Calculated properties

- rhombohedral ordered CdTe0.25S0.75 (R3m), electrons as charge carriers: HSE06 + spin-orbit coupling Seebeck coefficient α for a doping density of 1e+18/cm³ at 900 K -166 μV K⁻¹, Seebeck coefficient α for a doping density of 1e+19/cm³ at 900 K -201 μV K⁻¹, Seebeck coefficient α for a doping density of 1e+20/cm³ at 900 K -77 μV K⁻¹